PBEsol gives KLa2TaO6 (P21/c) an average nearest-neighbor distance at the 6-coordinate K site of 2.686 Å.